Computed values

| crystal | system | method | remark | energy of reaction with all species adsorbed separately [eV] |
|---|---|---|---|---|
| conversion of adsorbed CH$_{3}$CH$_{2}$OH to adsorbed CH$_{2}$CH$_{2}$OH plus adsorbed hydrogen on Ru(0001) covered beforehand by 1.3 hfac per nm² | 1.59 nm² cell, hfac: hexafluoroacetylacetonate | rev-vdW-DF2 | not checked against measurements | -0.14 |
| the reaction Hf(N(CH3)2)3* → Hf(N(CH3)2)2* + N(CH3)2* on Hf/N-terminated HfN(100) | - | optB88-vdW//rev-vdW-DF2 | this method puts whole depositions too far uphill | 0.07 |
| reaction Al(N(CH3)2)I* → Al(N(CH3)2)* + I* on Al/Cu-terminated η2-CuAl(001) (axes b < c < a) | - | r²SCAN+rVV10//rev-vdW-DF2 | this method puts whole depositions too far uphill | 0.18 |
| the reaction cyclo[CCCCHCHCH]* → CCHCHCHCC* on Si/Ti-terminated C54-TiSi2(131) (axes a < b < c) | - | optB88-vdW//rev-vdW-DF2 | not checked against measurements | -0.13 |
| I loss from cyclo[CH(SiI)CHCHCHCH]* to the surface, giving cyclo[CH(Si)CHCHCHCH]* + I*, on Co/Si-terminated CoSi$_{2}$(110) | - | optB88-vdW//rev-vdW-DF2 | not checked against measurements | -0.18 |
| the reaction Si3H8* → SiH3SiH2SiH2* + H* on Si-terminated tetragonal MoSi2(112) precovered with 3.6 (Cp) per nm² | 1.65 nm² cell | rev-vdW-DF2 | not checked against measurements; the layer rearranges into a higher form than its reference, and a lower one may exist; the search may have missed a lower arrangement of the layer | -0.04 |
| WOF$_{4}$(ads) → WOF$_{3}$(ads) + F(ads) on WSi$_{2}$(112) (tetragonal, Si termination, O precoverage 12.1 nm⁻²) | supercell area of 1.24 nm² | rev-vdW-DF2 | this method puts whole depositions too far uphill; the surface itself rearranges; an adsorbed state may be short-lived; it may split as it lands; the layer rearranges into a higher form than its reference, and a lower one may exist; may include a further rebuilding of the surface | -0.68 |
| H elimination from cyclo[C(CH)CHCHCHCH]* to cyclo[C(C)CHCHCHCH]* + H* on HfSi(210) with Si termination (axes b < c < a) | - | optB88-vdW//rev-vdW-DF2 | not checked against measurements | 0.23 |